Q: What does PET-OMAD-S (machine-learned potential) give for wolframite-type GaNbO4?
A: The K_0 is 196 GPa.

Task: estimate the PET-OMAD-S (machine-learned potential) result for Cu4TiTeS3 (Cm, No. 8).
Answer: K_0 78 GPa

Q: What does DFT (PBEsol) give for Ru3Ni2 (Cmmm)?
A: The K_0 is 292 GPa.

Q: What does PET-MAD-S 1.6 (machine-learned potential) give for RbBaHgBi (F-43m)?
A: The K_0 is 22 GPa.

Q: What does r2SCAN meta-GGA give for SiSn (Pmma, No. 51)?
A: The K_0 is 63 GPa.

Task: estimate the DFT (PBEsol) result for Bi2S2Se (Immm).
Answer: K_0 40 GPa

Task: estimate the HSE12s result for MoPt2Cu (P4/mmm).
Answer: K_0 232 GPa

Task: estimate the HSE06 hybrid DFT result for LaCu2Si3 (P6/mmm, No. 191).
Answer: K_0 108 GPa

Task: estimate the SevenNet-l3i5 (machine-learned potential) result for MoCo2Au2 (P-3m1, No. 164).
Answer: K_0 193 GPa

Task: estimate the DFT-LDA result for InAlPBi (P-4m2).
Answer: K_0 57 GPa

Task: estimate the PET-MAD-S 1.6 (machine-learned potential) result for NbCu (Pmmn, No. 59) (remark: doubtful: it relaxed to a cell whose proportions differ from the given one's by over 8%).
Answer: K_0 155 GPa

Task: estimate the GFN1-xTB (tight binding) result for ZrWS4 (P-6m2) (remark: doubtful: it relaxed to a cell whose proportions differ from the given one's by over 8%).
Answer: K_0 57 GPa

Task: estimate the DFT (PBEsol) result for CaYB2O6 (R-3, No. 148).
Answer: K_0 100 GPa

Q: What does PET-MAD-S 1.6 (machine-learned potential) give for SrCuBiF (P4/nmm, No. 129)?
A: The K_0 is 52 GPa.

Task: estimate the optPBE-vdW result for Ag2SnSSe2 (Cmc2_1, No. 36).
Answer: K_0 40 GPa

Task: estimate the SevenNet-0 (machine-learned potential) result for TiMoNi2Zn2 (P-3m1, No. 164).
Answer: K_0 168 GPa